DFT results

According to hybrid DFT (HSE06), a C dangling bond (backed by three Si, a C adatom on the hollow site) near the interface of SiO2 on the polar faces of 4H-SiC (model 3) (0.4 Å into the amorphous SiO2 from interface 1, the Si face, (0001), of 4H-SiC against SiO2) (remark: one site in one model; this method missed its lab check) has a vertical transition level for charge 0 to -1 above the VBM of 4H-SiC of 2.68 eV, an E(q = -1, geometry of q = 0) − E(q = -1, relaxed geometry) of 0.54 eV, a vertical transition level for charge -1 to 0 above the VBM of 4H-SiC of 1.55 eV, an E(q = 0, geometry of q = -1) − E(q = 0, relaxed geometry) of 0.58 eV and a ΔQ between the relaxed geometries of charge states 0 and -1 of 1.1 amu^½ Å.